Simulation summary

We ran LDA on SrCuN (P42/mmc) and found that its enthalpy of formation is -0.64 eV atom⁻¹.

When MoSi₂C₃ (Imm2) is calculated with HSE06, the enthalpy of formation is 0.28 eV atom⁻¹.